Within ωB97M-V/C-PCM//B3LYP-D4, the aqueous cleavage of the Ge-Ge bond of GeH2(GeH3)-GeH3 (a cluster model of germanium) by F⁻ (2 further explicit waters, etchant at 1 mol/L, direct path with no adduct) (remark: this method missed its lab check; no saddle was found, so a constrained structure stands in for it; in ωB97M-V/SMD it lies below a neighboring minimum, so is no barrier from that side) is found to have a G(TS1) − G(separated reactants) for Ge-F formation and Ge-Ge cleavage at 25 °C of 118.3 kJ mol⁻¹.
Within ωB97M-V/C-PCM//B3LYP-D4, the aqueous hydrolysis of the germanium model compound Ge(GeH3)(OH)F-GeH3 at the Ge-Ge bond (associative route in pure H₂O, 3 explicit waters in addition to the reactants) (remark: this method missed its lab check; in ωB97M-V/SMD it lies below a neighboring minimum, so is no barrier from that side) is found to have a first transition-state Gibbs energy referenced to infinitely separated reactants (germanium–oxygen bond formation and 2 hydrogen transfers, 25 °C) of 67.0 kJ mol⁻¹ and a TS3 free energy referenced to the free reactants (H transfer, 25 °C) of 135.8 kJ mol⁻¹.
the Si–H bond-breaking reaction of the model silicon cluster SiH(SiH3)F-H with OH⁻ in water (with 3 extra explicit water molecules and 1 M etchant, via an associative route) was studied in r2SCAN-D4/SMD//B3LYP-D4 (remark: this method missed its lab check; no saddle was found, so a constrained structure stands in for it), where its free energy of TS1 (Si–O formation with H transfer) relative to the isolated reactants at 25 °C equals 28.4 kJ mol⁻¹ and its ΔG‡(TS2) with respect to the separated reactants for Si–H bond scission at 25 °C equals 13.1 kJ mol⁻¹.
Within LC-ωPBE-D3(BJ)/SMD//B3LYP-D4, the aqueous cleavage of the Si-O bond of SiH2(SiH3)-OH (a cluster model of silicon) by F⁻ (with 3 extra explicit water molecules and 1 M etchant, via an associative route) (remark: this method missed its lab check) is found to have a first transition-state free energy referenced to the reactants at infinite separation (silicon–fluorine bond formation, 25 °C) of 55.8 kJ mol⁻¹ and a Gibbs free energy of the product complex relative to the separated reactants at 25 °C of 93.5 kJ mol⁻¹.
Si(SiH3)F2-H + H3O⁺ (aq), acid hydrolysis of the Si-H bond (Si cluster) (with 3 extra explicit water molecules and 1 M etchant, via an associative route) was studied in ωB97M-V/C-PCM//B3LYP-D4 (remark: this method missed its lab check; no saddle was found, so a constrained structure stands in for it; probably too high, as the hydronium must stay beside the bond), where its first transition-state free energy referenced to the reactants at infinite separation (silicon–oxygen bond formation, 25 °C) equals 64.7 kJ mol⁻¹.
Within PBE0-D3(BJ)/SMD//B3LYP-D4, the cluster-model (Si10, H-capped, (100)-like) edge SiF2-Si bond under oxidation by H2O2 with HCl in aqueous solution (stepwise oxidation mechanism, with 3 additional explicit waters, etchant as a preformed complex at 1 M) (remark: this method missed its lab check; in ωB97M-V/SMD it lies below a neighboring minimum, so is no barrier from that side) is found to have a free energy of TS1 (Si–O formation with H transfer) relative to the isolated reactants at 25 °C of 58.5 kJ mol⁻¹.
Within ωB97M-V/SMD//B3LYP-D4, the aqueous cleavage of the Si-Si bond of SiH2F-SiH3 (a cluster model of silicon) by HF with H3O⁺ (3 further explicit waters, etchant at 1 mol/L, its parts already together, associative path) (remark: this method missed its lab check; in ωB97M-V/SMD it lies below a neighboring minimum, so is no barrier from that side) is found to have a free energy of TS1 (Si–F formation with H transfer) relative to the isolated reactants at 25 °C of 41.9 kJ mol⁻¹.
Within ωB97M-V/C-PCM//B3LYP-D4, Si-O bond breaking by OH⁻(aq) in SiO2 modeled as a Si(OSiH3)2F-OSiH3 cluster (with 3 extra explicit water molecules and 1 M etchant, via an associative route) (remark: this method missed its lab check; no saddle was found, so a constrained structure stands in for it) is found to have a first transition-state free energy referenced to the reactants at infinite separation (silicon–oxygen bond formation, 25 °C) of 36.8 kJ mol⁻¹.
the aqueous cleavage of the Si-Br bond of Si(SiH3)3-Br (a cluster model of silicon after a halogen's etch) by water (helped by HF) (3 further explicit waters, etchant at 1 mol/L, associative path) was studied in DLPNO-CCSD(T)/CBS//B3LYP-D4 plus ωB97M-V/SMD solvation (remark: this method missed its lab check; no saddle was found, so a constrained structure stands in for it), where its first transition-state free energy referenced to the reactants at infinite separation (silicon–oxygen bond formation, 25 °C) equals 46.1 kJ mol⁻¹.
the combined attack of HF and H3O⁺ on a SiH2(GeH3)-GeH3 cluster representing SiGe with Si–Ge bond rupture in aqueous medium (3 extra explicit H2O, [preassociated etchant] = 1 M, associative mechanism) was studied in ωB97M-V/C-PCM//B3LYP-D4 (remark: this method missed its lab check; no saddle was found, so a constrained structure stands in for it), where its free energy of TS1 (Si–F formation with H transfer) relative to the isolated reactants at 25 °C equals 144.9 kJ mol⁻¹.
Within PBE0-D3(BJ)/SMD//B3LYP-D4, the aqueous cleavage of the Si-O bond of Si(OH)3-OSi(CH3)3 (a cluster model of a silylated oxide or low-k film) by acid hydrolysis with H3O⁺ (3 further explicit waters, etchant at 1 mol/L, associative path) (remark: this method missed its lab check; in ωB97M-V/SMD it lies below a neighboring minimum, so is no barrier from that side; probably too high, as the hydronium must stay beside the bond) is found to have a first transition-state Gibbs energy referenced to infinitely separated reactants (silicon–oxygen bond formation and 2 hydrogen transfers, 25 °C) of 81.9 kJ mol⁻¹.
In-O bond breaking in In(OH)2(H2O)-OGa(OH)2(H2O) by aqueous H3PO4, as a cluster model of an oxide of In, Ga, Zn or Sn (IGZO, ITO and the like) (extra explicit waters: 3, etchant: 1 M, path: new group binds to the metal first) was studied in ωB97M-V/SMD//B3LYP-D4 (remark: this method missed its lab check; includes the metal's uptake of water; the metal may hold too few waters; forms with a further bridge, which can be much lower, were left out), where its first transition-state free energy referenced to the reactants at infinite separation (indium–oxygen bond formation, 25 °C) equals -58.6 kJ mol⁻¹, its ΔG of the intermediate vs. separated reactants (bond intact, new ligand other than H2O on the metal, 25 °C) equals -104.2 kJ mol⁻¹, its ΔG‡(TS2) with respect to the separated reactants for In–O bond scission at 25 °C equals -60.6 kJ mol⁻¹ and its Gibbs free energy of the product complex relative to the separated reactants at 25 °C equals -94.1 kJ mol⁻¹.
the aqueous-phase oxidation of Si(OH)3-Ge(GeH3)3 (a model cluster for SiGe) with H2O2 at the Si-Ge bond (extra explicit H2O: 3, etchant: 1 mol/L, reaction type: multistep oxidation) was studied in ωB97M-V/SMD//B3LYP-D4 (remark: this method missed its lab check; in ωB97M-V/SMD it lies below a neighboring minimum, so is no barrier from that side), where its free energy of TS1 (Si–O formation with H transfer) relative to the isolated reactants at 25 °C equals 66.1 kJ mol⁻¹.
the aqueous cleavage of the Si-O bond of Si(CH3)2-O in the ring Si(CH3)2O(SiH2O) (a cluster model of a low-k organosilicate) by F⁻ (3 further explicit waters, etchant at 1 mol/L, associative path) was studied in ωB97M-V/C-PCM//B3LYP-D4 (remark: this method missed its lab check), where its first transition-state free energy referenced to the reactants at infinite separation (silicon–fluorine bond formation, 25 °C) equals 39.4 kJ mol⁻¹, its ΔG of the adduct intermediate with respect to the separate reactants at 25 °C equals 2.4 kJ mol⁻¹, its ΔG‡(TS2) with respect to the separated reactants for Si–O bond scission at 25 °C equals 9.6 kJ mol⁻¹ and its Gibbs free energy of the product complex relative to the separated reactants at 25 °C equals -60.4 kJ mol⁻¹.
Within PBE0-D3(BJ)/SMD//B3LYP-D4, the oxidation of the Si–Si bond in the silicon cluster model SiF3-SiH3 by ClO⁻ in aqueous solution (extra explicit H2O: 3, etchant: 1 mol/L, reaction type: multistep oxidation) (remark: this method missed its lab check; no saddle was found, so a constrained structure stands in for it) is found to have a free energy of TS1 (Si–O formation with H transfer) relative to the isolated reactants at 25 °C of 44.2 kJ mol⁻¹.
the reaction in which peracetic acid oxidizes the Ge–Sn bond of the GeSn model cluster Ge(OH)3–SnH3 in water (extra explicit H2O: 3, etchant: 1 mol/L, reaction type: multistep oxidation) was studied in ωB97M-V/SMD//B3LYP-D4 (remark: this method missed its lab check; a structure keeps a stray imaginary mode), where its first transition-state free energy referenced to the reactants at infinite separation (germanium–oxygen bond formation, 25 °C) equals 79.2 kJ mol⁻¹.